DFT results

Formula	Space group	System	Method	Remark	Result
PtTiSe4	No. 164	-	PBE+D3(BJ)	-	D(E) averaged from about 0.4 eV below to about 0.4 eV above E_F 0.310 states/eV per atom
In4BAs2Sb3	Cm	Pb substituting for In (next to 4 Sb), 1 in 12	PW91	-	D(E) averaged from about 0.4 eV below to about 0.4 eV above E_F 0.155 states/eV per atom
Ni2PtCoMo4	No. 123	-	PBE+rVV10L	-	D(E) averaged from about 0.4 eV below to about 0.4 eV above E_F 0.871 states/eV per atom; spin polarization near E_F 7.80 %; largest atomic spin magnetic moment 0.885 μ_B
ordered Cd0.5Zn0.5	No. 221	-	DFT (PBE)	-	D(E) averaged from about 0.4 eV below to about 0.4 eV above E_F 0.343 states/eV per atom
SnGe3	Fmm2	-	PW91	-	D(E) averaged from about 0.4 eV below to about 0.4 eV above E_F 0.117 states/eV per atom
V2AlC MAX phase	P63/mmc	Zn substituting for Al, 25% Zn	DFT-LDA	-	D(E) averaged from about 0.4 eV below to about 0.4 eV above E_F 0.533 states/eV per atom
β-tantalum heminitride	-	-	DFT (PBEsol)	-	D(E) averaged from about 0.4 eV below to about 0.4 eV above E_F 0.373 states/eV per atom
Al4Li9	No. 2	-	DFT (PBE)	-	D(E) averaged from about 0.4 eV below to about 0.4 eV above E_F 0.262 states/eV per atom
Sn4Cu3Au	P-3m1	-	DFT (PBEsol)	-	D(E) averaged from about 0.4 eV below to about 0.4 eV above E_F 0.360 states/eV per atom
fcc chromium(II) hydride	-	-	revTPSS	not the ground state	D(E) averaged from about 0.4 eV below to about 0.4 eV above E_F 0.618 states/eV per atom; spin polarization near E_F 32.32 %; largest atomic spin magnetic moment 2.265 μ_B
FeSc2O3S	No. 187	-	DFT (PBE)	-	D(E) averaged from about 0.4 eV below to about 0.4 eV above E_F 0.203 states/eV per atom; spin polarization near E_F -71.96 %; largest atomic spin magnetic moment 3.552 μ_B
B20 BeAu	-	-	DFT (PBEsol)	-	D(E) averaged from about 0.4 eV below to about 0.4 eV above E_F 0.228 states/eV per atom
WNbSe4	No. 187	neutral W monovacancy (V_W), calculated in a cell of 24 atoms	DFT-LDA	doubtful	D(E) averaged from about 0.4 eV below to about 0.4 eV above E_F 0.756 states/eV per atom
lanthanum tritelluride	-	neutral Te monovacancy (V_Te) (6-fold site) in a sheet, calculated in a cell of 32 atoms	DFT (PBE)	doubtful	D(E) averaged from about 0.4 eV below to about 0.4 eV above E_F 0.246 states/eV per atom
C15 Al2Ca	-	-	r2SCAN meta-GGA	-	D(E) averaged from about 0.4 eV below to about 0.4 eV above E_F 0.483 states/eV per atom
PdPtGeSi	No. 26	neutral Ge monovacancy (V_Ge), calculated in a cell of 32 atoms	DFT (PBEsol)	-	D(E) averaged from about 0.4 eV below to about 0.4 eV above E_F 0.255 states/eV per atom
Si4Ge2CSn	No. 156	-	WC	-	D(E) averaged from about 0.4 eV below to about 0.4 eV above E_F 0.190 states/eV per atom
iridium(IV) oxide	No. 136	P replacing O (P_O), 1 in every 16 substituted	DFT (PBE)	-	D(E) averaged from about 0.4 eV below to about 0.4 eV above E_F 0.456 states/eV per atom
MoSnSe4	No. 187	P replacing Se (P_Se) (next to 3 Mo), 1 in every 16 substituted	DFT-LDA	-	D(E) averaged from about 0.4 eV below to about 0.4 eV above E_F 0.361 states/eV per atom
HfZrTi2Si8	C2	-	r2SCAN meta-GGA	-	D(E) averaged from about 0.4 eV below to about 0.4 eV above E_F 0.247 states/eV per atom
Co3Rh2Ru	No. 156	-	DFT (PBE)	-	D(E) averaged from about 0.4 eV below to about 0.4 eV above E_F 1.205 states/eV per atom; spin polarization near E_F -16.51 %; largest atomic spin magnetic moment 1.777 μ_B
NbSeTe	No. 187	As replacing Se (As_Se) (site 1 of 2), 1 in every 12 substituted	DFT (PBE)	doubtful	D(E) averaged from about 0.4 eV below to about 0.4 eV above E_F 0.814 states/eV per atom
LaAl2Ge2	P-3m1	In substituting for Ge, 1 in 12	LAK	-	D(E) averaged from about 0.4 eV below to about 0.4 eV above E_F 0.325 states/eV per atom
ordered Ta0.25Nb0.75Se2	No. 10	Sb replacing Nb (Sb_Nb) (site 1 of 2), 1 in every 6 substituted	DFT (PBEsol)	-	D(E) averaged from about 0.4 eV below to about 0.4 eV above E_F 0.537 states/eV per atom